* Fe2V3Nb3 (space group #69): GGA-PBEsol (remark: doubtful: the average over energy may be far from the value at the Fermi level itself, and can even change the other way) density of electronic states g(E) within roughly 0.4 eV on either side of the Fermi level 0.884 states/eV per atom
* V4MgO10 (space group #38): r²SCAN density of electronic states g(E) within roughly 0.4 eV on either side of the Fermi level 0.191 states/eV per atom, spin polarization around the Fermi energy 94.33 %, largest atomic spin magnetic moment 0.663 Bohr magnetons
* ZrTe (space group P-6m2), V substituting for Zr, 1 in 18: rMS-RPBEl density of electronic states g(E) within roughly 0.4 eV on either side of the Fermi level 0.334 states/eV per atom, spin polarization around the Fermi energy 20.20 %, total spin moment per cell 1.422 Bohr magnetons, largest atomic spin magnetic moment 2.250 Bohr magnetons
* TaCo4Ag (space group F-43m): HSE06 (remark: doubtful: the run may have ended in a false, metastable or unconverged electronic or spin state) density of electronic states g(E) within roughly 0.4 eV on either side of the Fermi level 0.499 states/eV per atom, spin polarization around the Fermi energy -39.28 %, largest atomic spin magnetic moment 1.907 Bohr magnetons